Within r²SCAN, a Bi₂MgO₄(001) slab (space group #12) (O termination above Bi, from the bulk band edges) is found to have an electron affinity χ of 2.97 eV. a BeZnSi₂P₄(101) slab (space group #82) (a half layer of Zn termination above P, from the bulk band edges) was studied in r²SCAN, where its electron affinity χ equals 3.96 eV. an Ag₂In₂Te₃S(110) slab (space group #5) (Ag termination above Te, from the bulk band edges) was studied in r²SCAN+rVV10, where its electron affinity χ equals 4.56 eV. a BaSrAuAs(331) slab (space group #216) (a half layer of Au termination above Sr, from the bulk band edges) was studied in HSE06, where its electron affinity χ equals 2.47 eV. a BaNi₂S₄(001) slab (space group #11) (BaS termination above BaS, from the bulk band edges) was studied in r²SCAN, where its electron affinity χ equals 3.52 eV. an ordered Hf₀.₅Zr₀.₅O₂(102) slab (space group #115) (a half layer of O termination above a half layer of O and Zr, from the bulk band edges) was studied in HSE06, where its electron affinity χ equals 3.03 eV. a Ba₂AlSbO₆(311) slab (space group #225) (a half layer of Sb termination above BaO₃, from the bulk band edges) was studied in HSE06, where its electron affinity χ equals 2.85 eV. The (121) surface of bismuth nickelate (BiNiO₃) (space group #11) (3 O termination above O, from the bulk band edges) was studied in HSE06, where its electron affinity χ equals 5.23 eV. Within r²SCAN, a KBi₂CuS₄(100) slab (space group #36) (KBi₂CuS₄ termination above KBi₂CuS₄, from the bulk band edges) is found to have an electron affinity χ of 3.63 eV. Within HSE06, a Ba₄PtO₆(011̄2) slab (space group #167) (a half layer of Ba termination above O, from the bulk band edges) (remark: The ionisation energy lies outside the usual range, so it may be wrong) is found to have an electron affinity χ of -1.31 eV. Within HSE06, a Ca₄GeSe₅(110) slab (space group #79) (GeSe termination above CaSe, from the bulk band edges) is found to have an electron affinity χ of 3.11 eV. Within r²SCAN, the (010) surface of cesium fluorosulfate (CsSO₃F) (space group #14) (OF termination above Cs, from the bulk band edges) is found to have an electron affinity χ of 1.10 eV. an ordered InAs₀.₇₅P₀.₂₅(100) slab (space group #25) (In₂AsP termination above In₂As₂, from the bulk band edges) was studied in r²SCAN+rVV10, where its electron affinity χ equals 4.80 eV. a Na₂GeTeO₆(101̄1) slab (space group #163) (O termination above Na, from the bulk band edges) was studied in r²SCAN, where its electron affinity χ equals 3.43 eV. The (100) surface of Sr3AlAs3 (space group Cmce) (ending in 2 Sr over 2 As, from the bulk band edges) was studied in HSE06, where its electron affinity χ equals 2.16 eV. Within HSE06, a PtSnSe(021) slab (space group #29) (a half layer of Se termination above Sn, Pt, Se and Sn, from the bulk band edges) is found to have an electron affinity χ of 4.45 eV. The (001) surface of Ba2SiTe4 (space group P21/m) (ending in Ba over Te, from the bulk band edges) was studied in r²SCAN+rVV10, where its electron affinity χ equals 2.57 eV. Within r²SCAN, the (110) surface of Ca2Hf3O8 (space group C2/m) (ending in O over O and Ca, from the bulk band edges) is found to have an electron affinity χ of 1.91 eV. a C₈H₁₂Li₂N₂O₁₃(010) slab (space group #11) (HO₂ (out of C₂HO₂) termination above 2 H, 2 C (out of C₂HO₂), O, O, O, 2 C, 3 H, Li₂O₃N₂, 3 H, 2 C, O, O, O and C₂HO₂, from the bulk band edges) was studied in HSE06, where its electron affinity χ equals 5.21 eV. The (010) surface of PNF2 (space group Cmc21) (ending in 2 F over P, from the bulk band edges) was studied in r²SCAN+rVV10, where its electron affinity χ equals 1.43 eV. Within r²SCAN, a CsUO₂(SeO₃)Cl(010) slab (space group #14) (a half layer of Cs termination above O, Cl, 2 O, USe, O, O, O, O, USe, 2 O, Cl, O, 2 Cs and O, from the bulk band edges) is found to have an electron affinity χ of 4.23 eV. The (001) surface of SrEr2S4 (space group Pnma) (ending in S over S and Sr, from the bulk band edges) was studied in HSE06 (remark: 4f levels left out), where its electron affinity χ equals 3.65 eV. Within r²SCAN, the (010) surface of La2MgZnSe5 (space group Cmc21) (ending in Se over Se, from the bulk band edges) is found to have an electron affinity χ of 4.56 eV. an Ag₃FeV₂O₈(114̄) slab (space group #15) (O termination above O and O, from the bulk band edges) was studied in r²SCAN+U, where its electron affinity χ equals 5.09 eV. a C₁₆H₁₂CdN₁₀S₂(011) slab (space group #2) (H termination above CH, from the bulk band edges) was studied in HSE06, where its electron affinity χ equals 2.15 eV. The (100) surface of Ba8ZrTi7O24 (space group I4mm) (ending in ZrTi7O16 over Ba8O8, from the bulk band edges) was studied in HSE06, where its electron affinity χ equals 3.90 eV. The (10-10) surface of BaSrMn2O6 (space group P63/mmc) (ending in half a plane of Ba2O2 over 2 O, from the bulk band edges) was studied in r²SCAN+U, where its electron affinity χ equals 2.24 eV. Within HSE06, a zinc metasilicate ilmenite(101̄1) slab (O termination above Si, from the bulk band edges) is found to have an electron affinity χ of 3.44 eV. Within HSE06, a Ga₈BiAs₇(110) slab (space group #216) (Ga₄BiAs₃ termination above Ga, from the bulk band edges) is found to have an electron affinity χ of 4.30 eV. a LiSrP(0001) slab (space group #194) (a half layer of Sr termination above LiP, from the bulk band edges) was studied in r²SCAN (remark: The ionisation energy lies outside the usual range, so it may be wrong), where its electron affinity χ equals -0.16 eV. The (100) surface of Sr6TiO8 (space group Fm-3m) (ending in O over Sr4O2, from the bulk band edges) was studied in r²SCAN, where its electron affinity χ equals 0.20 eV. a Zn₂Ge₂AsP₃(111̄) slab (space group #5) (ZnGeP₂ termination above ZnGeAsP, from the bulk band edges) was studied in HSE06, where its electron affinity χ equals 3.83 eV.